Simulation summary

When Pu2CuKS4 (space group Cmcm) is calculated with r2SCAN, the nearest neighbours (Cu–S) is 2.31 Å, the nearest neighbours (Pu–S) is 2.76 Å and the nearest neighbours (K–S) is 3.18 Å.